{"formula": "trigonal SiO₂(01-11) with an orthorhombic Cu₃Al(100) overlayer", "xc": "r2SCAN+rVV10", "remark": "this method failed a lab check: work of separation", "ideal work of separation (W_sep) [J m⁻²]": 1.00}
{"formula": "cubic K₂Te(110) with an orthorhombic Cr₃C₂(001) overlayer", "xc": "r2SCAN+rVV10", "remark": "this method failed a lab check: work of separation", "ideal work of separation (W_sep) [J m⁻²]": 1.00}
{"formula": "rhombohedral LaCuO₂(01-12) with a tetragonal LaOCl(001) overlayer", "xc": "r2SCAN+rVV10", "ideal work of separation (W_sep) [J m⁻²]": 0.349, "shortest interatomic distance across the interface [Å]": 2.98, "interface dipole potential step ΔV [eV]": 0.294}
{"formula": "Pm-3m Ti3InN(100) on Pm-3m BaZrO3(100)", "xc": "r2SCAN+rVV10", "remark": "this method failed a lab check: work of separation", "ideal work of separation (W_sep) [J m⁻²]": 3.19}
{"formula": "Ta-terminated ε-Fe2N-type Ta₂N(10−11) with an AgMg(110) overlayer", "xc": "r2SCAN+rVV10", "separation work [J m⁻²]": 2.85, "interfacial work of adhesion (bounded above by 2γ of the metal) [J m⁻²]": 2.18, "Young contact angle θ_Y [°]": 0, "interface distance d_int [Å]": 1.72}
{"formula": "cubic BeSe(110) with a cubic ScSb(100) overlayer, lattice match 2", "xc": "r2SCAN+rVV10", "remark": "this method failed a lab check: work of separation", "ideal work of separation (W_sep) [J m⁻²]": 0.234}
{"formula": "I4/mmm Pt2Si(101) on P63mc InN(10-10)", "xc": "r2SCAN+rVV10", "remark": "this method failed a lab check: work of separation", "ideal work of separation (W_sep) [J m⁻²]": 2.34}
{"formula": "orthorhombic SrHfO₃(001) with a tetragonal In(101) overlayer", "xc": "r2SCAN+rVV10", "remark": "this method failed a lab check: work of separation", "ideal work of separation (W_sep) [J m⁻²]": 0.744}
{"formula": "cubic ZnS(110) with a tetragonal KN₃(100) overlayer", "xc": "r2SCAN+rVV10", "ideal work of separation (W_sep) [J m⁻²]": 0.398, "shortest interatomic distance across the interface [Å]": 2.05, "interface dipole potential step ΔV [eV]": -1.29}
{"formula": "hexagonal MgB₂(10-11) with a cubic NbC(100) overlayer", "xc": "r2SCAN+rVV10", "ideal work of separation (W_sep) [J m⁻²]": 2.09, "shortest interatomic distance across the interface [Å]": 1.67, "work function of NbC minus that of MgB₂ [eV]": 0.141}
{"formula": "cubic RuS₂(100) with a cubic Ge(100) overlayer", "xc": "r2SCAN+rVV10", "ideal work of separation (W_sep) [J m⁻²]": 1.55, "shortest interatomic distance across the interface [Å]": 2.46, "interface dipole potential step ΔV [eV]": -0.389}
{"formula": "Pm-3m BaZrO3(110) on F-43m CdS(110)", "xc": "r2SCAN+rVV10", "ideal work of separation (W_sep) [J m⁻²]": 1.16, "shortest interatomic distance across the interface [Å]": 2.39, "interface dipole potential step ΔV [eV]": -0.830}